First-principles data

bare W(110) surface, Ru atom (in C8H10O2Ru; bonded to 6 C, and to 2 W of the surface) of reacted tricarbonyl(2,3-dimethylbutadiene)ruthenium (split into C8H10O2Ru (on W) and CO (on W)), coverage 0.88 × 10¹⁴ cm⁻²
functional: RPBE ΔSCF on r²SCAN+rVV10 geometries
remark: not checked against measurements; other products may be lower; less sure for a transition metal in a compound
core-level Ru 3d5/2 binding-energy shift (relative to Ru bonded to 7 C in gaseous Ru(dmbd)(CO)3, after adding the adsorbate-free surface's work function): -2.17 eV

4H-SiC in P63mc, F on C's site next to a vacancy of Si, on the hexagonal site of Si and the quasi-cubic site of C, net spin 1 μB at charge +2 and 2 μB at charge +1
functional: r2SCAN
remark: may be a broken-symmetry spin state; this method missed its lab check
transition level ε(1+/2+) measured from the VBM: 0.34 eV
transition level ε(1+/2+) measured down from the CBM: 2.27 eV

reaction Mo(C6H6)2* → Mo(cyclo[CCHCHCHCHCH])(C6H6)* + H* on Mo(110) precovered with 11.4 H per nm², surface cell area 1.75 nm²
functional: rev-vdW-DF2
remark: this method missed its lab check on clean surfaces' barriers; the barrier may be too high, as the path starts above the reactants' lowest state
activation energy from the adsorbed reactant: 0.76 eV
ΔEa,app (covered − clean), with gas-phase reference states: 0.44 eV

α-cristobalite SiO2(101) with 4.9 single Si-OH groups per nm², reaction O-AlEt2* + H2O + H2O → O-AlEt(OH)* + C2H6 + H2O (co-reactant's ligand exchange; following O-H* + AlEt3 → O-AlEt2* + C2H6; the grafted Al is bonded to one O and one OH of the surface), 1.63 nm² surface cell
functional: RPBE//r²SCAN+rVV10
remark: not checked against measurements
binding energy of both co-adsorbed molecules before reaction, negative if bound: -0.94 eV
overall reaction energy, from separated reactants to separated products: -2.07 eV
ΔE_rxn from the separated reactants to the adsorbed products, prior to desorption: -2.48 eV
combined desorption energy of both gas-phase products: 0.41 eV

amorphous InGaZnO4 (cooled at 270 K/ps), O atom (neighbours Zn at 1.93 Å (which has 4 O), Zn at 2.04 Å (4 O), Zn at 2.10 Å (3 O), In at 2.14 Å (5 O); 2.95 Å from the defect) at an O vacancy holding two H (charge 0; as two H on metals; the missing O was bonded to 3 Zn; nearest metals Zn at 1.6 Å, Zn at 2.1 Å, Zn at 2.3 Å, Zn at 3.1 Å and In at 3.7 Å)
functional: HSE06 on r²SCAN geometries
remark: such values missed their lab check; a learned potential made the glass; the sign means little, as η is near 1
oxygen-17 quadrupolar coupling C_Q: 1.01 MHz
EFG asymmetry parameter η: 0.94

freestanding (0001)-oriented film of wurtzite GaN (P63mc, 2 cation layers thick), 2×2 cell, with 1 × (N³⁻ added on the positive face and N³⁻ taken off on the negative face) per 35 Å² cell, faces named by its polarization as cut
functional: HSE06 on r²SCAN+rVV10 geometries
remark: not checked against measurements; the film left that phase as it relaxed, and what it became depends on the search; the phase may yet survive in DFT
surface excess energy per unit area relative to the parent crystal, averaged over both sides: 2.285 J m-2
E_rel (ref. bulk WZ, P63mc): 1252.9 meV per cation
vacuum level step across the film (positive-polarization side minus negative-polarization side): -0.52 eV

SiCl2CH3 on the Co/Si-terminated (100) surface of CoSi
functional: r²SCAN+rVV10//rev-vdW-DF2
remark: the same calculation in rev-vdW-DF2 missed its lab check; the slab's lower magnetic state isn't used
formation energy ΔEf with respect to gaseous CH4, SiH4, HCl and H2: -2.96 eV

Al(CH3CH(CH2)CH3)(CH3) adspecies on the Al-terminated (110) surface of Al3Ta
functional: rev-vdW-DF2
net adsorbate charge (Bader partitioning of the electron density): -0.34 e
work function change upon adsorption at one adsorbate per 1.4 nm²: -0.32 eV
largest harmonic frequency of the adsorbed species: 3002 cm^-1

hydrogenated amorphous carbon (a-C:H) with 36% H (modelled as C96H54), one He atom, at one cell's bottleneck, in a ring of 23 C atoms, centred 1.66 Å from the nearest atom of the undisturbed glass, closest contact He to H 1.74 Å
functional: r²SCAN+rVV10
remark: the glass is a bond-switching model
jump length across the barrier: 2.9 Å
max. net displacement of a matrix atom in the diffusion jump: 0.2 Å
barrier height of that single hop above the higher of its two minima, at coarser numerical settings: 0.19 eV
barrier height of that single hop above the lower of its two minima, at coarser numerical settings: 0.32 eV

clean CoSi2(111) terminated by a Si-Co-Si trilayer, H2 adsorbed, 1.10 nm² supercell
functional: r²SCAN+rVV10
shortest H–Si distance between the molecule and the surface (H in the molecule, Si in the surface): 3.50 Å
q_Bader of the adsorbed molecule: -0.01 e

the gas-phase reaction CH3CH(CH3)NCHCH3 → CH3CHCH3 + CH3CHN
functional: PBE0-D3(BJ)
remark: not checked against measurements
ΔH_rxn at 298 K: 299.4 kJ/mol
ΔrS at 298 K, 1 bar: 201 J/(mol K)

Cu-Al compound CuAl in C2/m, V(Cu), β = 125°
functional: r²SCAN + transition-state theory with r²SCAN vibrations
remark: this method missed its lab check on diffusion in compounds
base-10 logarithm of the b-axis defect diffusivity in cm²/s at 300 °C: -14.1

PtGa in P213, r2SCAN structure
functional: PBEsol + Boltzmann transport with a constant mean free path
remark: the same calculation in r2SCAN missed its lab check
apparent carrier conc. n_Hall at 295 K (from magnitude of avg. RH): 0.504 ×10²² cm⁻³
Hall mobility per nm of mean free path at 295 K: 4.76 cm²/Vs

gas-phase dissociation PCl2(OtBu) → PCl(OtBu) + Cl
functional: r²SCAN-D4//ωB97X-D3(BJ)
remark: not checked against measurements
BDE at 0 K: 3.43 eV

WC-type WC (30-32) twin boundary
functional: RPBE
remark: not checked against measurements
GBE (grain boundary energy): 3.246 J m-2

self-trapped holes (a peroxide at charge +2) in amorphous In-Ga-Zn oxide (In:Ga:Zn = 4:2:3), charge +2, as a peroxide ion, with O bonded to Zn at 2.14 Å, In at 2.23 Å, and O bonded to Zn at 2.05 Å, Zn at 2.09 Å, In at 2.36 Å
functional: r2SCAN
remark: a learned potential made the glass; the holes would rather be in the valence band
internuclear separation of the bonded O–O pair: 1.511 Å
highest harmonic LVM wavenumber of the defect in a rigid host: 802 cm^-1
mean Bader atomic charge QB of the specified O atoms: -0.71 e

NH2/NH-terminated amorphous Si3N4 (4.3 NH2/nm², 4.3 NH/nm²), reaction [C4H7O2]* + Mo(CO)6 → [C4H7O2]Mo(CO)5* + CO at a full inhibitor layer of butanoic acid (bound by nPrCOOH + NH2* → C4H7O2* + NH3; 4.3 per nm²), less one molecule per cell,, in-plane cell area 1.16 nm², pressure of the gas 10 Pa
functional: transition-state theory on ωB97M-V//r²SCAN+rVV10
remark: not checked against measurements; its edge-sharing tetrahedra may be unusually reactive; one patch of a glass that a learned potential made; the slab has a lower form; with estimated vibrations
Arrhenius parameter Ea for the rate constant from the adsorbed state at 250 °C: 1.32 eV
log10 k_fwd (k_fwd in s⁻¹, adsorbed reactant) at 250 °C: -0.4
log10 kr (reverse reaction, kr in s⁻¹) at 250 °C: 8.0
log10 of the reaction probability at 250 °C: -11.2

Ru on Cu's site in amorphous Cu50Zr50, mean over sites
functional: PBEsol on r²SCAN geometries
remark: not checked against measurements; a learned potential made the glass
substitution energy relative to bulk Ru and bulk Cu: -0.48 eV

SiO2 on (001) silicon under 1.5% in-plane biaxial compression, Si atom (bonded to 4 Si at 2.31 to 2.34 Å; 4.4 Å from the defect's centre; 7.7 Å into the Si from the interface) at interstitial H (charge -1; 9.0 Å into the Si from the interface) in a stack
functional: r²SCAN ΔSCF on HSE06 geometries
remark: atoms' shifts narrowly missed their lab check; one small model of the interface; the frozen core made Si's shifts 12% too large in test molecules
ΔBE (Si 2p, same atom, with defect minus without): -0.31 eV

bare NiAl(110), surface Al atom (bonded to 6 Ni and 3 Al, and to 2 O of the adsorbate; 0.1 Å above the adsorbate-free surface's top heavy atom) beside reacted H2O2 (split into 2 × OH (on Al and Ni)), coverage 1.08 per nm²
functional: r²SCAN+rVV10
remark: other products may be lower
shortest Al–Ni bond length: 2.47 Å
d_max(Al–Ni): 2.67 Å
minimum Al–Al bond length: 2.88 Å
longest Al-Al bond distance: 2.98 Å
shortest Al–O bond length to the adsorbate: 1.92 Å
maximum Al–O bond distance to the adsorbate: 1.93 Å

amorphous Si2N2O, reaction Si-O + HF → Si-F + H-O of one molecule with one Si-O bond, at one 1.68 Å bond picked for a low product, with the attacked Si bonded to 3 O and 1 N, and the leaving O to 2 Si at an angle of 89° to the bond
functional: r²SCAN+rVV10
remark: a learned potential made the glass; the molecule splits at another bond first
calculated HOMO–LUMO gap of the product cell at Γ: 3.23 eV

Al-Ta co-doped m-ZrO2 (P21/c), 6.25 cat% Al and 6.25 cat% Ta, coherent with the (001) plane of the polar phase at -2% biaxial strain, in its own most stable orientation, one SQS supercell (Zr28Al2Ta2O64)
functional: r²SCAN+rVV10
remark: not checked against measurements
min(apc, bpc, cpc): 4.919 Å
median of the three pseudocubic lattice parameters: 5.167 Å
largest of the three pseudocubic cell lengths: 5.340 Å

amorphous Al2O3 with 7.2 OH/nm², reaction [C3H4F3S]* + MoO2Cl2 → Cl* + [C3H4F3S]MoO2Cl at a full inhibitor layer of CF3C2H4SH (bound by CF3C2H4SH + OH* → C3H4SF3* + H2O; 2.7 per nm²), less one molecule per cell,, in-plane cell area 1.11 nm², pressure of the gas 10 Pa
functional: transition-state theory on rev-vdW-DF2//r²SCAN+rVV10
remark: not checked against measurements; an unconfirmed saddle; one patch of a glass that a learned potential made; other bonds change too; the slab has a lower form; with estimated vibrations
log10 of the site-normalised net rate (s⁻¹) at 250 °C, parallel reactions not considered: 4.2
log10 of the site-normalised net rate (s⁻¹) at 400 °C, parallel reactions not considered: 4.1
log10 of the site-normalised net rate (s⁻¹) at 550 °C, parallel reactions not considered: 3.9

F/Si(100)-(2×1) with F-Si-Si-F dimers, etch step (*Si)2(*SiF)SiF + ClF(g) → (*Si)(*SiF)SiF2 + *SiCl (ClF breaking the Si-Si back bond), 1.18 nm² surface cell
functional: r²SCAN+rVV10
remark: not checked against measurements
adsorption energy ΔE_ads of the unreacted species (more negative = more strongly bound): -0.32 eV
reaction energy from separated reactants to product: -4.05 eV